Calculated properties

Q: What does r²SCAN give for the (110) surface of PdAuAgCu (P4mm) (8.1 Å film) (remark: doubtful)?
A: The N(E) within ~0.2 eV of E$_F$ is 0.381 states/eV per atom.